{"formula": "4H-SiC", "sg": "P6₃mc, #186", "case": "K atom occupying a Si lattice site (K_Si), 4H polytype, quasi-cubic (k) Si site, charge +1, 2 unpaired electrons, no free-carrier scattering, 1e20 defects/cm³, 300 K, relaxation-time approximation", "xc": "r2SCAN + T-matrix and Boltzmann transport", "remark": "this method missed its lab check on dopants that give free carriers; the defect's scattering is probably a little low; leaves out scattering by the defect's spin or reorientation", "phonon frequency at 50% cumulative lattice thermal conductivity [THz]": 2.6, "mean free path below which phonons carry 50% of the heat [nm]": 1300}